Calculated properties

* InGaZnO4 (P2/m), nearest-neighbor N_O–V_O pair, Ga and Zn ordered in rows, charge 0, spin 1/2, on the O site with 2 Ga and 2 Zn at a mean 1.99 Å and the O site with 2 Ga and 2 Zn at a mean 2.03 Å, about C1 symmetry, nucleus: In with 6 O at 2.15 to 2.23 Å, 3.64 Å from the atom with the most spin: HSE06 (remark: this charge is never the stable one) NQCC of ¹¹⁵In 156 MHz, EFG asymmetry (V_xx − V_yy)/V_zz 0.76, net unpaired spin inside the atomic Voronoi polyhedron 0.004 electrons, PAW-sphere s spin population of the atom 0.003 electrons, atomic p spin population ρ_p (PAW sphere) 0.001 electrons, integrated d spin density inside the atomic PAW sphere 0.001 electrons
* aqueous half-reaction [Ir(OH)2(H2O)4]²⁺ + e⁻ ⇌ [Ir(OH)2(H2O)4]⁺: ωB97M-V/SMD//B3LYP-D4 with 12 explicit outer waters (remark: the method's mean absolute error on like measurements is 0.19 V) E°_red (vs. SHE) 1.07 V